DFT results

Mg2HfZr3In6 (I4mm), at 1.5 GPa by PBEsol => lowest optical phonon at the zone centre (negative if imaginary) 49.48 cm⁻¹
ordered Ba$_{0.5}$Sr$_{0.5}$Mg$_2$Ag$_3$ (P6/mmm, No. 191), +4.5% biaxial strain in the (10-10) plane by HSE06 => calculated band gap 0.0 eV